Simulation summary

At the HSE06 ΔSCF on r²SCAN+rVV10 geometries level, a surface Si atom (bonded to 4 N; 0.6 Å below the adsorbate-free surface's top heavy atom) beside reacted NF3 (split into N (on N) and 3 × F (on Si)) on bare β-Si3N4(0001) (coverage 0.67 per nm²) (remark: its lab check passed, but had no case like this; the surface is metastable, as it has a lower form; other products may be lower) shows a Si 2p3/2 core-level binding energy (CLBE, from the surface's pre-adsorption vacuum level, aligned to one measured peak) of 107.71 eV and a binding energy offset of the silicon 2p3/2 photoemission peak from the substrate's own peak of 0.90 eV.

At the HSE06 level, the F–Pt complex (F$_{\mathrm{i}}$–Pt$_{\mathrm{Si}}$) in Si-I (total spin moment of 1 μB in the 0 charge state and 0 μB in the -1 charge state, with a metastable structure in the -1 charge state) (remark: such barriers missed their lab check, and real ones can be far lower) shows a Marcus-theory energy barrier to electron capture, initial charge 0 of 0.00 eV and a Marcus barrier height for hole trapping at the defect with charge -1 of 1.27 eV.

According to r²SCAN with semicore states, an O atom (bonded to 2 In and 2 Ga at 1.91 to 2.30 Å) in amorphous In-Ga oxide (In:Ga = 2:1) (defect-free, quenched sample 8) (remark: such values missed their lab check; a learned potential made the glass) has a ¹⁷O NMR quadrupolar coupling parameter C_Q of 3.34 MHz.

At the ωB97M-V/SMD//B3LYP-D4 level, the cleavage of the Ge–Si bond by aqueous HF$_{2}$⁻ in the GeH$_{2}$(SiH$_{3}$)-SiH$_{3}$ cluster model of SiGe (1 extra explicit H2O, 1 M etchant, direct path, no adduct) (remark: this method missed its lab check; with so few waters the barrier may be far off; ωB97M-V's barriers for Ge and SiGe are far above those from measured etch rates) shows a ΔG‡ at 25 °C (maximum rise in G from the reactants or any prior minimum) of 154.4 kJ mol⁻¹, a lg(k/s⁻¹) per bond from Eyring theory at 25 °C and c(etchant) = 1 mol/L of -14.3 and a log10 of the bimolecular Eyring rate constant per bond (L mol⁻¹ s⁻¹, 25 °C, dilute limit) of -14.3.

At the RPBE on rescaled r²SCAN geometries level, the Mo_Al-O_i pair in Al (Fm$\bar{3}$m) (108-site supercell, pair separation 3.44 Å, 2 common host neighbors, O coordinated by 4 Al) (remark: not checked against measurements; may not be converged with the k-mesh) shows a binding energy (positive for attraction) of -0.010 eV.

At the HSE06 ΔSCF on r²SCAN+rVV10 geometries level, an O atom (in C4H10AlO; bonded to C and Al, and to Zn of the surface) of the adsorbed product of the step AlMe2(OiPr) → AlMe(OiPr)* + Me* on bare wurtzite ZnO(10-10) (coverage 0.75 per nm²) (remark: not checked against measurements; the product may have lower forms) shows a ΔBE(O 1s) vs. O bonded to C and Al in AlMe2(OiPr)(g) of 0.05 eV.

At the ωB97M-V with measured sublimation enthalpies level, the reaction Mo(acac)3(g) + 3/4 (CH3)3CNH2(g) → Mo(s) + 3/4 CH3C(CH2)CH3(g) + 3/4 CH3CN(g) + 21/4 C2H4(g) + 3 CO2(g) (acac: acetylacetonate) (remark: this method missed its lab check) shows a Δ$_{r}$H(298 K) of 4.64 eV.

At the binary-encounter-Bethe (BEB) theory on G0W0 levels//ωB97X-D3(BJ) level, gaseous SbBr3 (name: antimony tribromide) (remark: not checked against measurements) shows a Maxwellian electron-impact ionization rate coefficient at T$_{e}$ = 2 eV of 6.3e-16 m³/s, a Maxwellian electron-impact ionization rate coefficient at T$_{e}$ = 3 eV of 5.1e-15 m³/s, a Maxwellian electron-impact ionization rate coefficient at T$_{e}$ = 5 eV of 3.1e-14 m³/s and a Maxwellian electron-impact ionization rate coefficient at T$_{e}$ = 10 eV of 1.5e-13 m³/s.

According to r²SCAN with HSE06 band edges, Ir at the Cd position in zinc blende CdS (remark: spin-orbit coupling matters here, and is left out; less sure for a partly filled d or f shell) has a charge-state transition level (1+/2+) referenced to the VBM of 0.62 eV, a charge-state transition level (1+/2+) under the CBM of 1.49 eV, a charge-state transition level (0/1+) referenced to the VBM of 1.12 eV and a charge-state transition level (0/1+) under the CBM of 0.99 eV.

According to HSE06-D3(BJ)//r²SCAN+rVV10 with a CCSD(T) cluster correction, the reaction CH3(g) + H* → CH4(g) (abstraction by a radical) at a surface Ge atom next to Si on Si(001)-2×1 with H termination (computational cell spanning 2.36 nm^2) (remark: r2SCAN+rVV10 missed its lab check on barriers) has an activation energy E$_{a}$ measured from the adsorbed state of 0.12 eV, a ΔE‡ relative to separated reactants of -0.02 eV, a reverse activation barrier E$_{a}$,r with respect to the adsorbed products of 1.62 eV and an effective barrier with desorption included (largest climb from any state to a later one along the reaction path) of 0.15 eV.

According to r2SCAN, an O atom (bonded to 2 Ga and 1 Zn; 2.02 Å from the defect) at interstitial H (charge +1; as a hydroxyl; nearest metals In at 2.6 Å, Zn at 2.7 Å, In at 2.8 Å, In at 2.8 Å and Ga at 2.9 Å) in non-crystalline In–Ga–Zn oxide with [In]:[Ga]:[Zn] = 5:1:6 (remark: not checked against measurements; a learned potential made the glass; without the cell's charged background, about 0.2 eV higher per unit of positive charge; with the core hole its sign may differ) has an initial-state contribution to the O 1s binding energy shift from the average over O atoms in the defect-free film of 0.68 eV and an initial-state O 1s core-level binding energy shift relative to the same atom in the defect-free structure of 0.28 eV.

At the TASK on r²SCAN geometries level, wurtzite CdS (P63mc) with Al on 1.39% of the Cd sites (2.8×10²⁰ cm⁻³) (periodic array of neutral dopants, at the undoped r2SCAN+rVV10 lattice, no spin-orbit coupling) (remark: not checked against measurements) shows a number of free electrons per dopant atom of 1.

According to ωB97M-V/SMD//B3LYP-D4, the aqueous Ge-H bond oxidation of GeH$_{3}$-H by H$_{2}$O$_{2}$ (with NH$_{3}$) (3 extra waters included explicitly, relative to the preassociated etchant at 1 M, single-step oxidation path) (remark: this method missed its lab check; the change with temperature is unreliable; B3LYP-D4 and ωB97M-V disagree, so the saddle may be misplaced; probably too high, as this functional overestimates saddles with a long O-O bond; ωB97M-V's barriers for Ge and SiGe are far above those from measured etch rates) has a ΔG‡ at 80 °C (maximum rise in G from the reactants or any prior minimum) of 172.0 kJ mol⁻¹ and a log10(k$_{Eyring}$/s⁻¹) per bond at 80 °C with 1 mol/L pre-associated etchant of -12.6.

According to r²SCAN on r²SCAN+rVV10 geometries, a surface O atom (bonded to 2 Al; 2.8 Å below the adsorbate-free surface's top heavy atom) beside reacted acetylacetone (enol) (split into C5H7O2 (on Al) and H (on O)) on bare amorphous Al$_{2}$O$_{3}$ substrate (adsorbed at a surface density of 0.90 × 10¹⁴ per cm²) (remark: one small patch, and a learned potential made the glass; other products may be lower) has an atoms-in-molecules (AIM) charge on O in the ground state of -1.64 e and a q$_{Bader}$(O) with the core hole (hole charge included) of -0.92 e.

At the rev-vdW-DF2 level, the splitting of surface-bound TaF$_{5}$ into adsorbed TaF$_{4}$ and one fluorine adatom on the silicon-terminated (10$\bar{1}$2) face of TaSi$_{2}$ precovered with 7.9 chlorine atoms per square nanometer (periodic surface cell of 1.53 square nanometres) (remark: the surface itself rearranges; counts from the reactant's rearranged layer; the top may be too high, as its layer is in a higher form than the reactant's; may include a further rebuilding of the surface) shows a TS Ta···F distance (bond cleavage) of 2.59 angstrom, an imaginary frequency of the transition state (magnitude, rigid slab) of 51 1/cm, a q$_{ads}$(TS), net Bader charge of -0.60 e and a zero-point vibrational energy correction to the forward reaction barrier of 0.00 eV.

At the r²SCAN+rVV10 level, the reaction Si-O + H2 → Si-H + H-O of one molecule with one Si-O bond in a-MgSiO$_{3}$ (reaction at Si in 4-fold O coordination, cleaving a representative 1.73 Å bond to O that is linked to 2 Si and 1 Mg at 94° and 158° to the cleaved bond) (remark: a learned potential made the glass) shows a zero-point correction ΔE$_{ZPE}$ for the intact molecule adjacent to the bond before reaction (vs. isolated molecule and pristine glass) of 0.23 eV.

According to r2SCAN, SnO$_{2}$ (P4$_{2}$/mnm) (rutile structure, shear on the (001) plane in the [010] direction, remaining stresses relaxed to zero) has a strain along the plane normal under 1.4% shear of 0.0 %, a strain along the plane normal under 3.5% shear of 0.0 %, a strain along the plane normal under 7% shear of -0.1 %, a strain along the plane normal under 10.5% shear of -0.2 %, a strain along the plane normal under 14% shear of -0.3 % and a strain along the plane normal under 17.5% shear of -0.6 %.

According to r²SCAN+rVV10, a single quintuple layer of AlGaTe$_{3}$ in the α-In$_{2}$Se$_{3}$ type with Te-Al-Te-Ga-Te atomic sheets from the bottom (relative to the polar form with its fourfold metal at the bottom, polarity-reversed form, own relaxed lattice) (remark: not checked against measurements; the gap closes away from the polar form, so it's sensitive to the k-mesh; the polar form is unstable) has a total energy minus that of the polar structure of -360.89 meV per 5-atom cell.

At the rev-vdW-DF2 with HSE06 band edges level, As at the Zn position in inverse spinel Zn$_{2}$SnO$_{4}$ (P4$_{1}$22) (Wyckoff site 4a, coordination number 6 with O ligands, mean distance 2.13 Å, each chemical potential equal to the energy per atom of the pure element) (remark: an unsure finite-size correction; not checked against measurements) shows a formation energy with the Fermi level at midgap of 0.49 eV and a most stable charge state with the Fermi level at midgap of 3 e.

At the LAK on r²SCAN geometries level, thallium-doped 4H-SiC (P6_3mc) containing 3.0×10²¹ cm⁻³ of substitutional Tl_Si (6.25% of that sublattice) (periodic neutral impurity centers of 3m symmetry, hexagonal site with a first shell of 4 C, pristine r2SCAN lattice vectors, non-SOC calculation) (remark: not checked against measurements; another form is close in energy, and other methods may prefer it; its carriers are neither clearly free nor bound; the valence band edge is ill-defined) shows a calculated mean position of the lowest impurity band in the minority spin channel within the gap above E$_{VBM}$ of 0.10 eV, a calculated bottom of the lowest in-gap impurity band (minority spin) above the VBM of -0.25 eV, a calculated lowest minority-spin in-gap IB top above the VBM of 1.07 eV, an occupancy f of the lowest minority-spin impurity band (IB) in the gap of 85 %, a Tl character of the lowest minority spin in-gap impurity band of 19 % and a site-projected weight on the neighbors of Tl (lowest in-gap impurity band, minority spin) of 41 %.

At the r²SCAN on HSE06 geometries level, the vacancy–vacancy complex (V$_{\mathrm{O}}$–V$_{\mathrm{O}}$) in InGaZnO$_{4}$ (P2/m) (Ga and Zn ordered in rows, charge +1, spin 1/2, on the O site with 3 In and 1 Zn at a mean 2.12 Å and the O site with 3 In and 1 Zn at a mean 2.12 Å, about C2h symmetry, nucleus: In with 4 O at 2.17 to 2.26 Å, 3.3 Å from the atom with the most spin, mean of 2 alike) (remark: this charge is never the stable one) shows an e²Qq/h of ¹¹⁵In of 226 MHz and a local spin population from Voronoi analysis of 0.074 electrons.

At the optB88-vdW on rev-vdW-DF2 geometries level, an ordered monolayer of the phosphonic acid C2H7O3P (R-PO(OH)2 → RPO3H* + H*, R = ethyl, H* on a surface anion) on clean GaN(10$\bar{1}$0) surface (2.43 molecules/nm², 2 per cell) (remark: this kind of calculation missed its lab check; such changes were mostly too negative; protons moved, so the layer isn't quite the equation's product) shows a work function change upon coating (vacuum level shift, no band bending) of 0.47 eV.

At the r²SCAN on r²SCAN+rVV10 geometries level, a Si atom (bonded to 3 H and Si; 2.7 Å above the adsorbate-free surface's top heavy atom) of intact adsorbed Si2H6 on fluorinated monoclinic HfO$_{2}$(001) surface with 7.6 bridging F atoms per nm² (adsorbed at a surface density of 0.95 × 10¹⁴ per cm²) (remark: one of several forms of this termination; the surface is metastable, as it has a lower form) shows an atoms-in-molecules (AIM) charge on Si in the ground state of 2.14 e, a q$_{Bader}$(Si) with the core hole (hole charge included) of 0.87 e and an increase in the adsorbate's Bader electron population with the core hole (an overestimate of the charge transfer) of 0.09.

At the B3LYP-D4/C-PCM level, the second transition state in the aqueous cleavage of the In-P bond of In(OH)2(H2O)-PH2 (a cluster model of InP) by OH⁻ (1 further explicit water, etchant at 1 mol/L, hydrolysis; at this point: H transfer) shows an In-P bond distance (bond to the leaving group) of 4.386 angstrom and a modulus of the imaginary frequency ω$_{i}$ of 1190 1/cm.

According to r²SCAN+rVV10, a shorted capacitor of wurtzite Ga0.67Sc0.33N (0001) between Ti-ended TiB2(0001) electrodes (8 cation planes thick, ordered alloy with zigzag chains of the rarer cation, AlB2-type TiB2 strained to fit the film, single domain, at the interface that the polarization points away from) (remark: not checked against measurements; the electrode is strained by up to 5.3%; an interface reacted) has a number of contacts from film N to electrode Ti, normalized by interface area of 31.7 per nm², a closest N(film)···Ti(electrode) contact of 2.04 angstrom, a mean contact distance between the film's nitrogen and the electrode's titanium atoms of 2.12 angstrom, a number of contacts from film Ga to electrode Ti, normalized by interface area of 14.1 per nm², a closest Ga(film)···Ti(electrode) contact of 2.51 angstrom and a mean contact distance between the film's gallium and the electrode's titanium atoms of 2.78 angstrom.

At the DD-r²SCAN level, Mg on Hf's site next to Ti on Hf's site in HfZrO4 (Pc) (an ordered alloy, in its lowest form at each charge) (remark: the pair may not be bound; the supercell may bias an open shell's anisotropy; not checked against measurements) shows a change in formation energy per unit tensile biaxial strain in the (001) plane for charge state -3 with the Fermi level at the valence band maximum of -12 meV/% and a dE_f/dε (uniaxial stress ∥ [100], tensile ε > 0, q = -3, E$_{F}$ = E$_{VBM}$) of 59 meV/%.

At the DD-RSH-CAM level, Rh at the Ti position in cubic SrTiO$_{3}$ shows an emission FWHM at 300 K for electron capture in charge state 0 of 0.71 eV.

According to rev-vdW-DF2, the reaction Ir(C2H4)2(acac)* → Ir(C2H4)(acac)* + C2H4* on Ir(211) precovered with 2.2 B per nm² (1.82 nm² cell, acac: acetylacetonate) (remark: DFT didn't follow the whole path) has a TS Ir···C distance (bond cleavage) of 2.11 angstrom, an imaginary frequency of the transition state (magnitude, rigid slab) of 288 1/cm, a q$_{ads}$(TS), net Bader charge of -0.09 e and a zero-point vibrational energy correction to the forward reaction barrier of -0.02 eV.

According to r2SCAN, Sn at the Zn position in zinc blende ZnS has a no. of unpaired electrons for defect charge +2 of 0.0, a no. of unpaired electrons for defect charge +1 of 1, a no. of unpaired electrons for defect charge 0 of 0.0 and a local magnetic moment on the Sn atom in charge state +1, within its PAW sphere of 0.20 μ_B.

According to PBEsol at r²SCAN's lattice, the Li–Mg complex (Li$_{\mathrm{i}}$–Mg$_{\mathrm{Ga}}$) in zinc blende GaAs (0 charge state, C_2v configuration) has a ⟨d(Li–As)⟩ (defect Li, 4 neighbors, 64-site cell, 1 k-point) of 2.504 angstrom and a ⟨d(Mg–As)⟩ (defect Mg, 4 neighbors, 64-site cell, 1 k-point) of 2.549 angstrom.

At the r²SCAN+rVV10//rev-vdW-DF2 level, NiCl$_{2}$* → NiCl* + Cl* over Ni-terminated δ-phase Ni$_{2}$Si(100) (setting b < a < c) carrying 22.9 Ni atoms nm⁻² (periodic surface cell of 1.05 square nanometres) (remark: this method puts whole depositions too far uphill; a bond is so stretched that an adsorbate may be little more than its pieces; may include the slab's own magnetism; an adsorbed state may be short-lived; it may split as it lands) shows a reaction energy at infinite separation of the adsorbed species of -0.10 eV.

At the HSE06 ΔSCF on r²SCAN+rVV10 geometries level, a Si atom (bonded to N and 3 C; one of 2 alike) of intact adsorbed SiMe3(NHSiMe3) on clean InP(110) (adsorbed at a surface density of 0.68 × 10¹⁴ per cm²) (remark: not checked against measurements) shows a Si 2p3/2 core-level shift with respect to Si with N and 3 C neighbors in free SiMe3(NHSiMe3) of 0.17 eV.